Simulation summary

DFT (r2SCAN) gives a Mo4WTa5(110) slab [P4/mmm] (6.8 Å thick) a mean distance to the nearest neighbour of 2.750 Å, a distance between the film's outermost nuclei of 4.515 Å and a shortest distance between two atoms of 2.733 Å.

hybrid DFT (HSE06) predicts that a Bi2SSe2(010) slab [Pnma] (8.1 Å thick) has a mean distance to the nearest neighbour of 2.620 Å, a distance between the film's outermost nuclei of 7.383 Å and a shortest distance between two atoms of 2.536 Å.

DFT (r2SCAN) predicts that the (010) surface of Mg3In2Ga [Cmmm] (6.8 Å film) has a mean distance to the nearest neighbour of 3.044 Å, a distance between the film's outermost nuclei of 4.826 Å and a shortest distance between two atoms of 2.995 Å.

DFT (r2SCAN) predicts that a ZnAg2SiO4(100) slab [I-4] (4.9 Å thick) has a mean distance to the nearest neighbour of 1.780 Å, a distance between the film's outermost nuclei of 4.146 Å and a shortest distance between two atoms of 1.594 Å.

DFT-PBEsol gives a (010) film of Sr2Zn3O5 (about 8 Å thick (on the ordered crystal's own axes), with Hg for the outermost Zn) a mean distance to the nearest neighbour of 2.097 Å, a height between the outermost atoms of 7.225 Å and a distance from a replaced site to the nearest atom of the rest of the film of 2.121 Å.

DFT-PBEsol gives a (100) slab of Zn3AuCa (approx. thickness 8 Å, Ag instead of the outermost Au) a mean distance to the nearest neighbour of 2.628 Å, a height between the outermost atoms of 6.359 Å and a distance from a replaced site to the nearest atom of the rest of the film of 2.569 Å.

DFT-PBEsol gives a CuPt3(10-10) slab [R-3m] (3.9 Å thick) a mean distance to the nearest neighbour of 2.573 Å, a distance between the film's outermost nuclei of 3.068 Å and a shortest distance between two atoms of 2.473 Å.

DFT-PBEsol predicts that a (110) slab of GaAu2Zr (approx. thickness 9 Å, Ag instead of the outermost Au) has a mean distance to the nearest neighbour of 2.815 Å, a height between the outermost atoms of 7.730 Å and a distance from a replaced site to the nearest atom of the rest of the film of 2.872 Å.

DFT (r2SCAN) gives a BiCu3Se4(010) slab [Pmn2_1] (13.7 Å thick) a mean distance to the nearest neighbour of 2.405 Å, a distance between the film's outermost nuclei of 12.05 Å and a shortest distance between two atoms of 2.295 Å.

DFT (r2SCAN) gives a Si3C(11-20) slab [P-6m2] (8.5 Å thick) a mean distance to the nearest neighbour of 2.024 Å, a distance between the film's outermost nuclei of 8.383 Å and a shortest distance between two atoms of 1.369 Å.

r²SCAN+D3(BJ) gives an ultrathin sheet of GeP [R-3m] (layer number N = 1) a mean distance to the nearest neighbour of 2.336 Å, a height between the outermost atoms of 4.532 Å and a lattice constant a of 3.619 Å.

DFT (r2SCAN) gives the (100) surface of Mn2Ga3 [P4/m] (9.0 Å film) a mean distance to the nearest neighbour of 2.633 Å, a distance between the film's outermost nuclei of 8.407 Å and a shortest distance between two atoms of 2.586 Å.

hybrid DFT (HSE06) gives the (100) surface of MgZn4Se5 [I-4] (4.5 Å film) a mean distance to the nearest neighbour of 2.354 Å, a distance between the film's outermost nuclei of 3.804 Å and a shortest distance between two atoms of 2.295 Å.

DFT (r2SCAN) predicts that an IrKSe2(11-20) slab [R-3m] (9.7 Å thick) has a mean distance to the nearest neighbour of 2.643 Å, a distance between the film's outermost nuclei of 8.869 Å and a shortest distance between two atoms of 2.376 Å.

DFT (r2SCAN) gives an AlRh5Ti4(110) slab [P4/mmm] (6.2 Å thick) a mean distance to the nearest neighbour of 2.587 Å, a distance between the film's outermost nuclei of 4.456 Å and a shortest distance between two atoms of 2.523 Å.

DFT (r2SCAN) predicts that a Pt3Sc2Mg2(11-20) slab [R-3m] (9.1 Å thick) has a mean distance to the nearest neighbour of 2.672 Å, a distance between the film's outermost nuclei of 7.000 Å and a shortest distance between two atoms of 2.624 Å.